Computed values

RPBE gives zirconium at the coincidence-lattice interface of molybdenum (110) with the titanium-terminated (111) face of TiN (one solute atom per 0.98 nm², matched at 14:13 surface cells, rotated by 0.8°, TiN strained by 0.2% and -2.7%) (remark: not checked against measurements; an idealized interface, with no sites tried inside the TiN) an E_seg,min (from a bulk Mo substitutional site, negative if bound) of 0.13 eV. RPBE gives Y impurity at the Σ9 (114)[1-10] symmetric tilt grain boundary in body-centered cubic Mo (one solute atom per 0.84 nm²) (remark: the same calculation in r2SCAN missed its lab check) an E_seg,min (from a bulk Mo substitutional site, negative if bound) of -2.46 eV. DFT (r2SCAN) predicts that S at the Mo(110)/N-terminated wurtzite AlN(000-1) coincidence interface (substituting on the most open Mo site, one solute atom per 0.84 nm², matched at 6:5 surface cells, rotated by 19.5°, AlN strained by 1.4% and -0.6%) (remark: not checked against measurements; an idealized interface, with no sites tried inside the AlN) has an energy change on moving the solute from a substitutional site in bulk Mo to the segregation site of 0.07 eV. RPBE gives Zn at the coincidence boundary between Mo (110) and Ru (0001) (one solute atom per 1.05 nm², matched at 15:16 surface cells, rotated by 24.7°, Ru strained by 3% and 0.9%) (remark: not checked against measurements; an idealized interface, with no sites tried inside the Ru) an E_seg,min (from a bulk Mo substitutional site, negative if bound) of -0.45 eV. RPBE+D4 predicts that F at the Mo(110)/bilayer graphene coincidence interface (one solute atom per 1.12 nm², matched at 16:22 surface cells, rotated by 6.2°, graphene strained by -0.1% and -2.6%) (remark: not checked against measurements; an idealized interface, with no sites tried inside the graphene; its dispersion energy is unsure; its electronic state is unsure) has an E_seg,min (from a bulk Mo substitutional site, negative if bound) of -4.20 eV.